Simulation summary

compound; symmetry; case; method; calculated band gap [eV]
TaNb5As6; Amm2, No. 38; -; r2SCAN; 0.00
WNi8; I4/mmm, No. 139; under uniaxial strain of -1.2% in the [100] direction; optB88-vdW; 0.00